Calculated properties

HSE06 run on Sc2InN3, slab cut parallel to the (001) plane, t_film ≈ 10 Å, surface ∥ parent {110}_cubic, outermost Sc → Y finished: ionization potential = 3.3 eV
PBEsol run on TiO2, slab cut parallel to the (100) plane, approx. thickness 12 Å, S instead of the outermost O finished: ionization potential = 6.9 eV
PBE run on Pb2SnSe3 (Immm), (100) surface, 4.3 Å film finished: ionization potential = 4.7 eV
LDA run on (100)-oriented alpha-PbO2-type GeO2 surface, film 6.5 angstroms in thickness finished: ionization potential = 8.7 eV
PBEsol run on (0001)-oriented trigonal Te surface (P3121, no. 152), film 6.0 angstroms in thickness finished: ionization potential = 5.4 eV [lab value: Te (P3121): ionisation energy 4.9 eV (sum of gap and electron affinity)]
r2SCAN run on (010)-oriented monoclinic InGa4AlN6 surface (Cm, no. 8), film 4.9 angstroms in thickness finished: ionization potential = 5.9 eV
HSE06@PBE run on (11-20)-oriented rhombohedral KBrF6 surface (R-3, no. 148), film 3.8 angstroms in thickness finished: ionization potential = 9.3 eV
HSE06@PBE run on (100)-oriented orthorhombic HgZn2Se3 surface (Imm2, no. 44), film 6.1 angstroms in thickness finished: ionization potential = 6.2 eV
r2SCAN run on stishovite (SiO2) (P42/mnm), (001) surface, 4.0 Å film finished: ionization potential = 7.2 eV [lab value: SiO2 (amorphous): ionisation energy 9.4 eV]
PBE+D3(BJ) run on trigonal WSSe (P-3m1, no. 164), two-dimensional (2D) nanosheet, 2L finished: ionization potential = 4.5 eV
PBE+D4 run on BP, two-dimensional (2D) nanosheet finished: ionization potential = 5.3 eV
PBE run on ScInSb2Te6, neutral In-on-Sb antisite (site 1 of 2) in a sheet, 20-atom cell (remark: doubtful) finished: ionization potential = 5.0 eV
PBE0@PBE run on PbBr2 (P-3m1), sheet, 2 layers finished: ionization potential = 7.9 eV
HSE06@PBE run on (11-20)-oriented trigonal MgBeO2 surface (P3m1, no. 156), film 4.5 angstroms in thickness finished: ionization potential = 6.8 eV
PBEsol run on InSb3Se3Te3, sheet (remark: doubtful) finished: ionization potential = 5.3 eV
r2SCAN run on Ce2O3, slab cut parallel to the (0001) plane, approx. thickness 12 Å, S instead of the outermost O finished: ionization potential = 5.7 eV